First-principles data

[HSE06] Sr2Rh3Sb4 in Fmmm, (001) surface plane, d_slab = 13.3 Å: work function = 3.6 eV